We ran HSE06 on CaFeSn3 in I4mm and found that its density of states within about 0.2 eV of the Fermi level is 0.398 states/eV per atom, its spin polarisation near the Fermi level is -27.75 % and its largest spin moment on one atom is 2.618 μB.